DFT results

Crystal; Symmetry; Functional; Density of electronic states g(E) within roughly 0.4 eV on either side of the Fermi level [states/eV per atom]
Pt6GaAl; P4/mmm; mBEEF; 0.504